Compound; Space group; Case; Theory; Remark; Result
CsSbSTe; R3m; -; HSE06; -; E_form -0.60 eV atom⁻¹
AuAg3; I4/mmm; -; AM05; -; "DOS near E_F (about ±0.2 eV) 0.266 states/eV per atom; mean Fermi speed 12.93 10⁵ m/s"
TiPdNiSn; F-43m; -; HSE06; doubtful: it includes the strain energy of another functional's geometry; E_form -0.60 eV atom⁻¹
Zn3PdAg; C2/c; at a pressure of 5 GPa; PET-OMAD-S (machine-learned potential); -; lowest zone-center optical phonon frequency (negative if imaginary) 48.80 cm-1
ordered Cs1.5Rb0.5Se; P-4m2; -; r2SCAN; -; calculated minimum direct band gap 2.141 eV
ordered MgS0.4Te0.6; I-4m2; -; LDA; -; average volume per atom 28.1 Å³ per atom
NiSnO3; R-3; -1.5% uniaxial strain along [11-20]; PBEsol; without LO-TO splitting; highest Γ-point phonon frequency 591 cm-1
NiCoO2; R-3m; on the lattice of PtCoO2; r²SCAN+rVV10; -; magnetic moment 0.25 Bohr magnetons per atom